Computed values

Crystal  Case  Theory  Remark  Common logarithm of that cell's permeation coefficient in mol/(m s Pa) for a dilute gas at 25 °C  Common logarithm of that cell's permeation coefficient in mol/(m s Pa) for a dilute gas at 200 °C  Common logarithm of that cell's permeation coefficient in mol/(m s Pa) for a dilute gas at 400 °C  Common logarithm of that cell's permeation coefficient in mol/(m s Pa) for a dilute gas at 900 °C
a-Si4O5N2  one N2 molecule, at one cell's bottleneck, in a ring of 7 Si, 3 N and 4 O atoms, centred 2.13 Å from the nearest atom of the undisturbed glass, closest contact N to O 2.53 Å  transition-state theory on r2SCAN+rVV10  not checked against measurements; a learned potential made the glass; uncertain by an order of magnitude or more; a real film may be far more permeable  -35.7  -28.2  -24.4  -20.4